compound & system & functional & remark & result \\
\hline
gaseous NbF5⁺ & doublet, cation of: niobium pentafluoride & ωB97X-D3(BJ) & - & ZPVE 0.286 eV; lowest harmonic wavenumber ν̃_min 56 cm⁻¹; highest harmonic frequency 830 cm⁻¹ \\
unsupported (011) nanosheet comprising 8 cationic layers of m-HfO$_{2}$ (P21/c) & 37 Å² surface cell, 1 × (one O swapped for 2 F) on each of the top and bottom faces & PBEsol on r²SCAN+rVV10 geometries & not checked against measurements & E$_{surf}$ (mean of both faces, relative to the crystal and free HF and H2O at 0 K) 0.3 J/m^2; relative energy (references: monoclinic P21/c bulk, free HF and free H$_{2}$O, 0 K) 81.6 meV per cation; substitution energy per O replaced with 2 F, relative to the clean slab, with HF as reactant and H$_{2}$O as by-product (negative if exothermic) -3.149 eV; absolute vacuum-level difference between the two surfaces 0.00 eV \\
interstitial H near the interface of GeO2 on Ge(001) & 1.7 Å into the amorphous GeO2 from interface 1, bonded to 1 O at charge +1, bonded to 1 H at charge -1 & TASK & one site in one model; its rebonding leaves an atom further out short of a bond; the defect moves or rebonds away from this site; the H stays a proton, with its electrons on the stack's own atoms; its depth differs with its charge; the same calculation in HSE06 missed its lab check & effective Hubbard correlation energy U of the defect at charge 0 -1.32 eV \\
fluorite calcium fluoride & interstitial Ru atom & DFT (r2SCAN) & the spin is unsure; a lower state may be missing & local magnetic moment on the Ru atom in charge state -3, within its PAW sphere 0.92 μB \\